First-principles data

When Al3Pt12Zn [#123] is calculated with PET-OMat-S (machine-learned potential), the energy of formation is -0.61 eV/atom.